DFT results

ZrPt5Sb in P4/mmm, Ta at the Zr position (TaZr), on 1 of 4 sublattice sites by DFT (r2SCAN) => mean density of states in a window of roughly ±0.4 eV centred on E_F 0.486 states/eV per atom
Pd6AuSn12 in R-3, neutral antisite Au on the Pd sublattice (AuPd), supercell size: 38 atoms by hybrid DFT (HSE06) (remark: doubtful) => mean density of states in a window of roughly ±0.4 eV centred on E_F 0.421 states/eV per atom
ZrTiSe2Te2, P at the Te position (PTe) (site 4 of 4) in a sheet, on 1 of 12 sublattice sites by hybrid DFT (HSE06) => mean density of states in a window of roughly ±0.4 eV centred on E_F 0.102 states/eV per atom
La8GeSe4S3 in R-3m, Br at the Se position (BrSe) (site 2 of 2), 12.5% Br doping by DFT-LDA => mean density of states in a window of roughly ±0.4 eV centred on E_F 0.421 states/eV per atom
TiCo2Al2 in R3m by vdW-DF2 => mean density of states in a window of roughly ±0.4 eV centred on E_F 0.973 states/eV per atom, spin polarization around the Fermi energy -16.92 %, largest atomic spin magnetic moment 0.713 μB
pentatantalum trisilicide in Fmmm by TM => mean density of states in a window of roughly ±0.4 eV centred on E_F 0.369 states/eV per atom
NiCo2Ge2 in Pmma, Au at the Co position (AuCo) (10-fold site), on 1 of 12 sublattice sites by DFT (r2SCAN) => mean density of states in a window of roughly ±0.4 eV centred on E_F 0.540 states/eV per atom, spin polarization around the Fermi energy -8.55 %, largest atomic spin magnetic moment 0.646 μB
Co3CuAl4 in P4/mmm, neutral Co vacancy (site 2 of 2), 32-atom cell by WC => mean density of states in a window of roughly ±0.4 eV centred on E_F 0.432 states/eV per atom